Simulation summary

[revTPSS] SrZrN2 in P4/nmm, at 20 GPa: computed minimum direct energy gap = 1.091 eV
[DFT-LDA] Sb in Cmmm (remark: doubtful: it includes the strain energy of another functional's geometry): energy per atom referenced to the I41/amd structure = -84.01 meV atom⁻¹
[PBE+D3(BJ)] HfPtS4 in P2/m: a-axis length = 5.633 angstrom, b lattice parameter = 3.589 angstrom, c lattice constant = 5.862 angstrom, crystal density = 7.035 g/cm³, mean nearest-neighbor separation = 2.441 angstrom, conventional-cell β = 92.28 degrees
[DFT (PBE)] ZrCoH3 in Cmcm, +3% (001) biaxial strain, out-of-plane dimension fixed: net spin moment = 0.16 μ_B/atom
[PET-MAD-S 1.6 (machine-learned potential)] Rb2Ge2H5Br in P4/mmm: volume = 18.4 A^3/atom
[PET-OMat-S (machine-learned potential)] PtIrGe in F-43m: lowest Γ-point phonon frequency excluding acoustic modes (imaginary reported as negative) = 153.9 cm^-1
[PET-MAD-S 1.6+D3(BJ) (machine-learned potential)] Zn2PI in R3m, at 0.5 GPa: volume = 24.7 A^3/atom
[DFT (r2SCAN)] Na2NiTiO4 in P2/m, (100) plane strained biaxially by +1.5%: highest spin moment of any atom = 1.616 μB